Simulation summary

Crystal; System; Theory; Remark; d_W-O [angstrom]; Shortest W–W bond length [angstrom]; Length of the longest tungsten–tungsten bond [angstrom]; W–Cl bond length to the adsorbate [angstrom]
p(2×1)-O/W(110) (0.5 ML, threefold hollow); "surface W atom (bonded to O and 10 W, and to Cl of the adsorbate; 1.2 Å below the adsorbate-free surface's top heavy atom; one of 3 alike) beside the adsorbed product of the step HfCl4 → HfCl3* + Cl*, surface coverage 0.88 nm⁻²"; r2SCAN+rVV10; the product may have lower forms; 2.07; 2.64; 3.24; 2.65